Computed values

Sn2Au9Ca3 [C2/m, monoclinic] / HSE (remark: doubtful: it includes the strain energy of another functional's geometry) / E_f -0.47 eV/atom
MnMgRb2F6 [P4/mmm, tetragonal] / r²SCAN (remark: not the ground state) / E_f -3.30 eV/atom
rock-salt ZnO [Fm-3m] / MACE-MPA-0 (machine-learned potential) / E_f -1.43 eV/atom [experiment: ZnO (wurtzite, P63mc): formation enthalpy -350.5 kJ/mol (298.15 K)]
SnTe2 [R-3m, rhombohedral], 2D form, 1-layer slab / SCAN+rVV10 / E_f -0.01 eV/atom
PdRh4Ti5 [P4/mmm, tetragonal] / PET-MAD-S 1.6 (machine-learned potential) / E_f -0.74 eV/atom
Ti2WNi [P4/mmm] / r²SCAN / E_f -0.19 eV/atom
beta-TaBiO4 / LDA (remark: doubtful: it includes the strain energy of another functional's geometry) / E_f -2.59 eV/atom
IrHf4As [P4/mcc, tetragonal] / HSE (remark: doubtful: it includes the strain energy of another functional's geometry) / E_f -0.81 eV/atom
ScLaO3 [P-6m2, hexagonal] / mBEEF (remark: doubtful: it includes the strain energy of another functional's geometry) / E_f -3.53 eV/atom
In2SeS, 2D form / PET-OMAD-S (machine-learned potential) / E_f -0.49 eV/atom
La2STe2 [Cmc2_1, orthorhombic] / PET-MAD-S 1.6 (machine-learned potential) / E_f -2.12 eV/atom
SnGe3Si9C [Cm, monoclinic] / PET-OMat-S (machine-learned potential) / E_f 0.15 eV/atom
AlOsO4 [P2_1/c, monoclinic] / SCAN (remark: doubtful: it includes the strain energy of another functional's geometry) / E_f -2.01 eV/atom
RhClI2 [C2/m, monoclinic] / rVV10 / E_f -0.71 eV/atom
CuRuNb [I4mm, tetragonal] / r2SCAN+D3(BJ)-ATM / E_f -0.11 eV/atom
Ni3Si4 [C2/m, monoclinic] / revTPSS (remark: doubtful: it includes the strain energy of another functional's geometry) / E_f -0.48 eV/atom
Pt3W [P6_3/mmc, hexagonal] / OFR2 (remark: doubtful: it includes the strain energy of another functional's geometry) / E_f -0.22 eV/atom
HfCu2Rb2Te4 [C2/m, monoclinic] / SOGGA (remark: doubtful: it includes the strain energy of another functional's geometry) / E_f -0.64 eV/atom
GaAuAg2F6 [C2/m, monoclinic] / SevenNet-l3i5 (machine-learned potential) / E_f -1.62 eV/atom
MoTa7 [I4/mmm, tetragonal] / HSE (remark: doubtful: it includes the strain energy of another functional's geometry) / E_f -0.04 eV/atom
Cs2AlF5 [P4/mmm] / LDA (remark: doubtful: it includes the strain energy of another functional's geometry) / E_f -3.44 eV/atom
Pd3Pt4Sb [I4/mmm, tetragonal] / GGA-PBEsol / E_f -0.16 eV/atom
Ga2V2Nb [C2/m, monoclinic] / r²SCAN / E_f -0.25 eV/atom
Al3Ag2CuY3 [P-62m, hexagonal] / r²SCAN / E_f -0.49 eV/atom
AlIn7P8 [Fmm2, orthorhombic] / PET-OMat-S+D3(BJ) (machine-learned potential) / E_f -0.24 eV/atom
In6AlGaSe6S2 [P1] / r2SCAN+D3(BJ) / E_f -0.70 eV/atom
VNb3S10 [Pm, monoclinic] / LDA (remark: doubtful: it includes the strain energy of another functional's geometry) / E_f -0.68 eV/atom
Nb4Ni2S8Te3Se [P1, triclinic] / PET-OMat-S (machine-learned potential) (remark: doubtful: it includes the strain energy of another functional's geometry) / E_f -0.69 eV/atom
HgMg3Se4 [P-43m, cubic] / r²SCAN / E_f -1.16 eV/atom
Mg3Ir2Ag [P4/mmm] / GGA-PBEsol / E_f -0.24 eV/atom
sulvanite VCu3S4 [P-43m, cubic] / AM05 / E_f -0.58 eV/atom
Ir2Mo [Pnma, orthorhombic] / r²SCAN / E_f -0.36 eV/atom